Within HSE06 with r²SCAN's spin-orbit shift, YOI/ZrNI bilayer is found to have a theoretical lower sheet's gap of 1.17 eV and a theoretical upper sheet's gap of 4.44 eV. WTe2/PtSSe bilayer was studied in HSE06 with r²SCAN's spin-orbit shift, where its theoretical lower sheet's gap equals 2.11 eV and its theoretical upper sheet's gap equals 1.14 eV. HfSe2/MgAl2Se4 bilayer was studied in HSE06 with r²SCAN's spin-orbit shift, where its theoretical lower sheet's gap equals 2.10 eV and its theoretical upper sheet's gap equals 1.13 eV. Within HSE06 with r²SCAN's spin-orbit shift, CH/MoSe2 bilayer is found to have a theoretical lower sheet's gap of 1.79 eV and a theoretical upper sheet's gap of 4.32 eV.